Simulation summary

interstitial O near the interface of HfO2 on Si(001), 8.0 Å into the Si from interface 2, the lower (001) face of Si against HfO2, bonded to 2 Si at charge 0 by HSE06 (remark: one site in one model; shallow levels aren't counted) => thermodynamically stable charge state across the entire band gap of Si 0.00 e
amorphous In-Zn mixed oxide with a molar In-to-Zn ratio of 2:1, O atom (bonded to 3 In and 1 Zn at 1.91 to 2.37 Å), defect-free, quenched sample 8 by r2SCAN with semicore states (remark: such values missed their lab check; a learned potential made the glass) => NQCC C_Q for ¹⁷O 2.80 MHz
polar orthorhombic (Pca21) HfO2 with S on 1.56% of the anion sites, stress-free, Hf32O63S cell, single domain, axis 1 the long one and 3 along the polarization as counted from fluorite by r2SCAN (remark: not checked against measurements) => 33 component of the piezoelectric strain tensor d -2.0 pm/V, 31 component of the piezoelectric strain tensor d -3.5 pm/V, 32 component of the piezoelectric strain tensor d -1.8 pm/V, 15 component of the piezoelectric strain tensor d -3.2 pm/V, 24 component of the piezoelectric strain tensor d 7.1 pm/V, substrate-clamped piezoelectric response d33,f along c -3.55 pm/V
IrAl3 [P63/mmc], Na3As-type structure, in tension along [0001], other stresses relaxed by r2SCAN => true tensile stress at 1% strain 3.42 GPa, true tensile stress at 2.5% strain 8.05 GPa, true tensile stress at 5% strain 14.5 GPa, true tensile stress at 7.5% strain 19.5 GPa, true tensile stress at 10% strain 23.3 GPa, true tensile stress at 12.5% strain 26.0 GPa
4H-SiC, carbon-site fluorine next to silicon-site vanadium, 4H polytype, charge 0, spin 1, on the hexagonal site of Si and the quasi-cubic site of C, about Cs symmetry, nucleus: Si with 4 C at 1.87 to 1.90 Å, 3.16 Å from the atom with the most spin, mean of 2 alike by DD-PBE0 on HSE06 geometries => local spin population from Voronoi analysis 0.007 electrons
amorphous In-Ga-Zn oxide (In:Ga:Zn = 1:4:1), Ga atom (bonded to 4 O at 1.80 to 1.88 Å), defect-free, quenched sample 3 by LAK on r2SCAN geometries (remark: such values missed their lab check; a learned potential made the glass) => quadrupole interaction constant C_Q of the ⁷¹Ga nucleus -12.8 MHz
interstitial O near the interface of Al2O3 on GaN(0001), 0.2 Å into the amorphous Al2O3 from interface 2, the N face, (000-1), of GaN against Al2O3, bonded to 3 Al at charge 0, bonded to 4 Al at charge -2, Fermi level at the VBM of GaN, against O2 molecules by HSE06 (remark: one site in one model; its depth differs with its charge; not checked against measurements) => formation energy of the -2 charge state 3.94 eV
Ga2O3 (amorphous), O atom (bonded to 3 Ga at 1.85 to 1.99 Å), defect-free, quenched sample 7 by LAK on r2SCAN geometries (remark: such values missed their lab check; a learned potential made the glass) => NQCC C_Q for ¹⁷O 4.72 MHz